Nb-Ru compound Nb$_2$Ru (P$\bar{3}$m1, no. 164), lattice fixed to that of Hf$_2$Ru
functional: PBEsol
remark: without LO-TO splitting
highest Γ-point phonon frequency: 206 cm^-1

CsNCO (R3m, no. 160)
functional: WC
Voigt–Reuss–Hill shear modulus: 3.15 GPa
E$_{Hill}$: 8.82 GPa
elastic stiffness c11: 19.87 GPa
elastic stiffness c12: 10.32 GPa
elastic stiffness c13: 12.61 GPa

SrBaKO$_6$I (R3, no. 146)
functional: HSE06
calculated electronic band gap: 4.0 eV

M-type LuTaO4 (C2/c), -0.5% uniaxial strain along [001]
functional: r2SCAN
elastic strain energy: 0.270 meV atom⁻¹
applied uniaxial stress (σ > 0 for tension): -1.469 GPa

In$_2$Al$_2$NAsSb$_2$ (Fmm2, no. 42)
functional: PBEsol
θ$_D$ from the mean sound velocity: 251.2 K

indium hafnium nitride In$_2$HfN$_3$ (P$\bar{3}$m1, no. 164)
functional: r2SCAN
volume per atom: 13 A^3/atom

YIn3GaN5 (R3m)
functional: HSE06
calculated electronic band gap: 1.2 eV

Mg-Sc-Ni compound Mg$_2$Sc$_2$Ni (I4/mmm, no. 139), (001) plane strained biaxially by +2%
functional: r2SCAN
volume per atom: 20 A^3/atom

SrCdCu4O6 (Pmm2), +1.2% biaxial strain in the (001) plane
functional: PBEsol
frequency of the lowest Γ-point optical mode (negative values denote imaginary frequencies): 53.78 cm^-1

Pd-Ni-Al compound PdNi$_2$Al (P4/mmm, no. 123), 7.5 GPa
functional: HSE06
magnetic moment per atom: 0.3 μ_B/atom

Hf2Ni2GaSb (I-42d)
functional: SevenNet-l3i5 (machine-learned potential)
ΔE$_f$: -0.6 eV/atom

NbAu3 (P4/mmm)
functional: PBEsol
frequency of the lowest Γ-point optical mode (negative values denote imaginary frequencies): 66.75 cm^-1
basal-plane resistivity due to electron-phonon scattering at room temperature: 9.643 uOhm cm
phonon-limited electrical resistivity ρ$_c$ at room temperature: 19.39 uOhm cm
electron-phonon coupling constant λ: 0.382
electron mean free path λ (300 K): 8.889 nm